Calculated properties

r2SCAN run on InGaZnO4 in the amorphous phase, Zn atom (with a share of the trapped electrons; neighbours O at 1.99, 1.99 and 2.17 Å; nearest metal Ga at 2.43 Å; 4.09 Å from the defect) at interstitial H (charge -1; as a hydroxyl; nearest metals In at 2.5 Å, Ga at 2.6 Å, Ga at 2.7 Å, In at 2.8 Å and Ga at 2.9 Å) (remark: such values missed their lab check; a learned potential made the glass; metals trap two of the electrons, and in HSE06 such forms are almost never as stable as charge +1) finished: zinc-67 quadrupolar coupling C_Q = 26.6 MHz, asymmetry parameter of the nuclear quadrupole interaction = 0.63